{"formula": "rhombohedral strontium tantalum oxide (Sr₂Ta₁₅O₃₂)", "sg": "R3̄, no. 148", "xc": "G0W0@r2SCAN", "G0W0/r2SCAN relative band narrowing at EF [%]": -19, "occupied quasiparticle bandwidth from one-shot GW on r2SCAN [eV]": 0.09, "quasiparticle residue ZF at the Fermi surface in G₀W₀ starting from r2SCAN": 0.658}
{"formula": "Ti₂GaC MAX phase", "sg": "P6₃/mmc, no. 194", "xc": "DFT-r2SCAN", "maximum zone-center phonon frequency without the nonanalytic correction [1/cm]": 648}
{"formula": "orthorhombic strontium nickel phosphide (SrNi₂P₄)", "sg": "Fddd, no. 70", "xc": "DFT-r2SCAN", "r2SCAN resistivity of a square wire of width 8 nm at 300 K, including any spin-orbit correction [μΩ cm]": 54.7, "τ_Drude (300 K, r2SCAN, SOC-corrected where applicable) [fs]": 13.9, "ρph(77 K) from Ziman's formula (r2SCAN, with any SOC correction) [μΩ cm]": 5.59, "plasma frequency (r2SCAN, with any SOC correction) [eV]": 2.89, "relative increase in electron-phonon resistivity with temperature at 300 K in r²SCAN (spin-orbit correction included, if any) [% per K]": 0.388, "resistivity anisotropy ρ_max/ρ_min (r2SCAN, with any spin-orbit correction)": 1.49}
{"formula": "tetragonal silver magnesium tin telluride (Ag₂MgSnTe₄)", "sg": "I4̄2m, no. 121", "xc": "r2SCAN with the gap of HSE06, with independent particles", "maximum principal long-wavelength index of refraction": 3.05, "Wemple–DiDomenico oscillator energy [eV]": 2.7}